First-principles data

According to r2SCAN+D3(BJ), C3H5N3O8 (Cmc21) (at 8 GPa) (remark: doubtful) has a hole effective mass (harmonic mean over directions) of 3.866 m0.
According to DFT (r2SCAN), MgCu2Sr2O2Se2 (I4/mmm) (at 8 GPa) has a hole effective mass (harmonic mean over directions) of 0.617 m0.
At the DFT-LDA level, Cu2Co5Ru (Immm) (+4.5% shear strain between [001] and [100]) shows a N(E) within ~0.2 eV of E_F of 1.412 states/eV per atom, a spin polarization near the Fermi level of -44.39 % and a maximum spin magnetic moment on a single atom of 1.472 Bohr magnetons.
According to SevenNet-0 (machine-learned potential), In2AgAu9 (I4/mmm) (I4/mmm order with 67% unlike pairs) has a B_0 of 115 GPa.
At the DFT (PBEsol) level, CdFe2Ti (P4/mmm) (remark: doubtful) shows a net magnetization of 0.60 Bohr magnetons per atom.
At the PET-OMAD-S (machine-learned potential) level, V3C (Pmmn) shows a lowest q = 0 optical phonon frequency ν_opt (minus sign if imaginary) of 128.4 cm⁻¹.
At the PET-OMAD-S (machine-learned potential) level, AuTi3 (P4/mmm) shows a ΔE_f of -0.24 eV per atom.
According to mBJ, Ga7AlN8 (Cm) (at 6 GPa) has an average electron effective mass of 0.26 m0.